Calculated properties

Formula, System, Theory, Ionisation energy [eV]
HfZr₂S₆, ultrathin sheet, HSE06, 7.10